Computed values

| Crystal | Space group | Case | Functional | Remark | Result |
|---|---|---|---|---|---|
| Mn3Pt | P6_3/mmc, #194 | - | r2SCAN | doubtful: a missing or small moment may come from starting with too little spin, or none | density of states within about 0.2 eV of the Fermi level 0.476 states/eV per atom |
| SrLa2Zn3 | P4/mmm, #123 | on the lattice of CaLa2Zn3 | r2SCAN | - | density of states within about 0.2 eV of the Fermi level 0.721 states/eV per atom; Drude plasma energy (mean over directions) 3.639 eV; Drude plasma energy (in the basal plane) 3.836 eV; Drude plasma energy (along c) 3.207 eV; resistivity times mean free path, ρλ (mean over directions) 19.40 10⁻¹⁶ Ω m²; resistivity times mean free path, ρλ (in the basal plane) 17.45 10⁻¹⁶ Ω m² |